Simulation summary

Compound; Space group; System; Theory; Remark; Result
alpha-BeO; -; B_Be center, spin state with total moment 1 μB for defect charge -2 and 0 μB for defect charge -3, metastable form of the defect at charge -2; hybrid DFT (HSE06); "one charge is never the lowest (negative U); such energies were too low in their lab check"; "vertical photoionization energy for electron emission from charge state -3 4.11 eV; vertical emission energy for radiative capture of a hole by the defect in charge state -3 5.45 eV"
α-cristobalite SiO2(101) with 4.9 single silanols per nm²; -; "reaction O-VCl3* + H2O → O-VCl2(OH)* + HCl (co-reactant's ligand exchange; following O-H* + VCl4 → O-VCl3* + HCl; the grafted V is bonded to one O and one OH of the surface), 1.63 nm² cell"; transition-state theory on rev-vdW-DF2//r²SCAN+rVV10; "r2SCAN+rVV10 missed its lab check on barriers; the products lie above the transition state"; "log10 r (r in s⁻¹ per free site), from the gas phase at 1 Torr and 300 °C 4.6; log10 r (r in s⁻¹ per free site), from the gas phase at 1 Torr and 400 °C 4.2; lg(k/s⁻¹), adsorbed state → TS, at 100 °C 5.1; lg(k/s⁻¹), adsorbed state → TS, at 200 °C 6.6; lg(k/s⁻¹), adsorbed state → TS, at 300 °C 7.6; lg(k/s⁻¹), adsorbed state → TS, at 400 °C 8.3"
ZrI₄* on Al-terminated D0₂₃ (tI16) ZrAl₃(110); -; -; optB88-vdW//rev-vdW-DF2; the same calculation in rev-vdW-DF2 missed its lab check on binding energies; "G_ads (harmonic), 10 Pa, 200 °C -1.30 eV; G_ads (harmonic), 10 Pa, 300 °C -1.02 eV; G_ads (harmonic), 10 Pa, 400 °C -0.74 eV"
bare Cu(100); -; ordered monolayer of the carboxylic acid C12H25NO2 (R-COOH → RCOO* + ½ H2, R = 11-aminoundecyl), 4.51 molecules per nm², 2 per cell; optB88-vdW on rev-vdW-DF2 geometries; "this kind of calculation missed its lab check; such changes were mostly too negative; noisy by about 0.05 eV"; work-function modification Δϕ due to the coating -1.51 eV
Ge(100)(2×1)-Cl (one Cl atop each dimer atom) with 4.7 F per nm² substituted for Cl; -; removal of one surface atom as GeF(g), surface unit cell of 1.28 nm²; rev-vdW-DF2//r²SCAN+rVV10; "not checked against measurements; an upper bound"; energy required for removal at the least strongly held site found, any ligands being taken from the surface 3.51 eV
nitrided SiO₂/Si(001); -; "Si dangling bond (backed by three O) with P in place of the Si (charge 0; 5.9 Å into the amorphous SiO2 from the interface; nearest its centre are P at 0.0 Å, O at 1.6 Å and O at 1.6 Å) in a stack"; PBEsol on HSE06 geometries; "atoms' shifts narrowly missed their lab check; one small model of the interface"; "defect-induced initial-state O 1s binding-energy shift averaged over 2 atoms 1.6 Å from the defect center (lower-valued of 2 site types at that distance) 0.33 eV; defect-induced chemical shift of the oxygen 1s binding energy (initial state, one atom, higher-valued of 2 environments at 1.6 Å from the defect centre) 0.38 eV; change in initial-state Si 2p binding energy caused by the defect at one atom 2.9 Å from its centre 0.14 eV; change in initial-state Si 2p binding energy caused by the defect at one atom 3.0 Å from its centre 0.15 eV; change in initial-state Si 2p binding energy caused by the defect at one atom 3.1 Å from its centre 0.15 eV; change in initial-state O 1s binding energy caused by the defect at one atom 3.2 Å from its centre 0.02 eV"
TaKO₃; Pm3̄m; cubic perovskite, uniaxial tensile stress along [111], all other stress components zero; DFT (r2SCAN); "run without spin, though a magnetic state lies lower at the highest stress; past the first instability in r2SCAN"; "transverse strain perpendicular to the loading direction and to [11̄0] at 1% tensile strain -0.3 %; transverse strain perpendicular to the loading direction and to [11̄0] at 2.5% tensile strain -0.7 %; transverse strain perpendicular to the loading direction and to [11̄0] at 5% tensile strain -1.3 %; transverse strain perpendicular to the loading direction and to [11̄0] at 7.5% tensile strain -2.0 %; transverse strain perpendicular to the loading direction and to [11̄0] at 10% tensile strain -2.5 %; transverse strain perpendicular to the loading direction and to [11̄0] at 12.5% tensile strain -3.1 %"
amorphous GeSe₂ network; -; reaction Ge-Se + NH3 → Ge-NH2 + H-Se of one molecule with one Ge-Se bond, single typical site: bond length 2.35 Å, Ge under attack with 4 Se neighbors, departing Se with 2 Ge neighbors and a bond angle of 107°; transition-state theory on r²SCAN+rVV10; "not checked against measurements; a learned potential made the glass; the highest of 2 saddles; no tunnelling or back reaction"; log10 of the attempt frequency in s⁻¹ at 900 °C, including the zero-point energy factor 12.9